Task: estimate the r2SCAN shifted to the HSE06 gap+SOC result for hexagonal actinium(III) iodide (No. 176).
Answer: onset of direct absorption at 1 per μm 3.97 eV, theoretical onset above band gap 0.61 eV, onset of direct absorption at 10 per μm 4.47 eV, direct absorption at 589 nm 0.00 per μm and efficiency of an ideal solar cell 0.5 μm thick by direct absorption 0.2 %

Task: estimate the r2SCAN+rVV10 shifted to the HSE06 gap result for orthorhombic antimony thiophosphate (No. 20).
Answer: onset of direct absorption at 1 per μm 2.80 eV, theoretical onset above band gap 0.18 eV, onset of direct absorption at 10 per μm 3.17 eV, direct absorption at 589 nm 0.00 per μm and efficiency of an ideal solar cell 0.5 μm thick by direct absorption 6.5 %

Task: estimate the r2SCAN shifted to the HSE06 gap result for tetragonal K2Ce(PO4)2 (No. 141).
Answer: onset of direct absorption at 1 per μm 3.18 eV, theoretical onset above band gap 0.03 eV, onset of direct absorption at 10 per μm 3.24 eV, direct absorption at 589 nm 0.00 per μm and efficiency of an ideal solar cell 0.5 μm thick by direct absorption 2.9 %

Q: What does r2SCAN+rVV10 shifted to the HSE06 gap give for orthorhombic Cs2LiPS4 (No. 70)?
A: The onset of direct absorption at 1 per μm is 4.24 eV, the theoretical onset above band gap is 0.39 eV, the onset of direct absorption at 10 per μm is 5.09 eV, the direct absorption at 589 nm is 0.00 per μm and the efficiency of an ideal solar cell 0.5 μm thick by direct absorption is 0.0 %.

Q: What does r2SCAN shifted to the HSE06 gap give for monoclinic Fr3NpF7 (No. 8)?
A: The onset of direct absorption at 1 per μm is 7.02 eV, the theoretical onset above band gap is 2.76 eV, the onset of direct absorption at 10 per μm is 7.59 eV, the direct absorption at 589 nm is 0.00 per μm and the efficiency of an ideal solar cell 0.5 μm thick by direct absorption is 0.0 %.

Task: estimate the r2SCAN+rVV10 shifted to the HSE06 gap result for triclinic WP4O13 (No. 2).
Answer: onset of direct absorption at 1 per μm 3.44 eV, theoretical onset above band gap 0.07 eV, onset of direct absorption at 10 per μm 3.66 eV, direct absorption at 589 nm 0.00 per μm and efficiency of an ideal solar cell 0.5 μm thick by direct absorption 1.5 %

Q: What does r2SCAN+rVV10 shifted to the HSE06 gap give for C14H8N2O4 (Pc)?
A: The onset of direct absorption at 1 per μm is 3.24 eV, the theoretical onset above band gap is 0.28 eV, the onset of direct absorption at 10 per μm is 3.95 eV, the direct absorption at 589 nm is 0.00 per μm and the efficiency of an ideal solar cell 0.5 μm thick by direct absorption is 2.2 %.

Q: What does r2SCAN shifted to the HSE06 gap give for orthorhombic langbeinite-type dithallium dicadmium sulfate?
A: The onset of direct absorption at 1 per μm is 6.08 eV, the theoretical onset above band gap is 0.09 eV, the onset of direct absorption at 10 per μm is 6.21 eV, the direct absorption at 589 nm is 0.00 per μm and the efficiency of an ideal solar cell 0.5 μm thick by direct absorption is 0.0 %.

Task: estimate the r2SCAN shifted to the HSE06 gap result for tetragonal ordered Cs0.5Na0.5H (No. 129).
Answer: onset of direct absorption at 1 per μm 4.06 eV, theoretical onset above band gap 0.37 eV, onset of direct absorption at 10 per μm 4.54 eV, direct absorption at 589 nm 0.00 per μm and efficiency of an ideal solar cell 0.5 μm thick by direct absorption 0.0 %

Q: What does r2SCAN shifted to the HSE06 gap+SOC give for orthorhombic SrCaBiSbO6 (No. 16)?
A: The onset of direct absorption at 1 per μm is 3.47 eV, the theoretical onset above band gap is 0.64 eV, the onset of direct absorption at 10 per μm is 3.73 eV, the direct absorption at 589 nm is 0.00 per μm and the efficiency of an ideal solar cell 0.5 μm thick by direct absorption is 1.1 %.

Task: estimate the r2SCAN+rVV10 shifted to the HSE06 gap result for monoclinic SnH2F4 (No. 9).
Answer: onset of direct absorption at 1 per μm 5.79 eV, theoretical onset above band gap 0.08 eV, onset of direct absorption at 10 per μm 6.13 eV, direct absorption at 589 nm 0.00 per μm and efficiency of an ideal solar cell 0.5 μm thick by direct absorption 0.0 %

Task: estimate the r2SCAN+rVV10 shifted to the HSE06 gap result for C2H3KS3 (P21/c).
Answer: onset of direct absorption at 1 per μm 3.52 eV, theoretical onset above band gap 0.25 eV, onset of direct absorption at 10 per μm 3.81 eV, direct absorption at 589 nm 0.00 per μm and efficiency of an ideal solar cell 0.5 μm thick by direct absorption 1.3 %

Task: estimate the r2SCAN shifted to the HSE06 gap result for monoclinic Ca3B2N4 (No. 12).
Answer: onset of direct absorption at 1 per μm 4.39 eV, theoretical onset above band gap 0.48 eV, onset of direct absorption at 10 per μm 4.81 eV, direct absorption at 589 nm 0.00 per μm and efficiency of an ideal solar cell 0.5 μm thick by direct absorption 0.0 %

Task: estimate the r2SCAN shifted to the HSE06 gap result for orthorhombic CsPbPdF6 (No. 74).
Answer: onset of direct absorption at 1 per μm 3.16 eV, theoretical onset above band gap 0.23 eV, onset of direct absorption at 10 per μm 3.19 eV, direct absorption at 589 nm 0.00 per μm and efficiency of an ideal solar cell 0.5 μm thick by direct absorption 2.9 %

Task: estimate the r2SCAN+rVV10 shifted to the HSE06 gap result for monoclinic Na2PoO2(OH)4 (No. 15).
Answer: onset of direct absorption at 1 per μm 3.48 eV, theoretical onset above band gap 0.31 eV, onset of direct absorption at 10 per μm 4.02 eV, direct absorption at 589 nm 0.00 per μm and efficiency of an ideal solar cell 0.5 μm thick by direct absorption 1.8 %

Q: What does r2SCAN shifted to the HSE06 gap give for orthorhombic KTbCr2O8 (No. 19) (remark: 4f levels left out)?
A: The onset of direct absorption at 1 per μm is 4.16 eV, the theoretical onset above band gap is 0.03 eV, the onset of direct absorption at 10 per μm is 4.24 eV, the direct absorption at 589 nm is 0.00 per μm and the efficiency of an ideal solar cell 0.5 μm thick by direct absorption is 0.0 %.